Compound & Theory & Remark & ΔE$_{seg}$ (reference: same defect in bulk CuAl$_{2}$, negative = segregation favored) [eV] \\
\hline
diffusion of the Cu vacancy along the metastable form of the Σ5 (310)[001] symmetric tilt grain boundary in θ-CuAl2 & DFT (PBEsol) & not checked against measurements; metastable, as the host can rebuild around the defect & -0.35 \\